Simulation summary

r2SCAN predicts that KCl2 (I4/mmm) (on the lattice of RbCl2) (remark: without LO-TO splitting) has a highest phonon wavenumber at q = 0 (without LO–TO splitting) of 387 1/cm. RPA@r2SCAN predicts that Mg$_3$AlN$_3$ (P4/mmm) has a ΔH$_f$ of -0.65 eV per atom. PBEsol gives AlCo2Ni (P4/mmm) (remark: without LO-TO splitting) a highest phonon wavenumber at q = 0 (without LO–TO splitting) of 357 1/cm. HSE06 predicts that Ti2CuIn (P4/mmm) has a N(E) within ~0.2 eV of E$_F$ of 0.453 states/eV per atom, a spin polarization near E$_F$ of 15.35 % and a maximum spin magnetic moment on a single atom of 0.920 μ_B.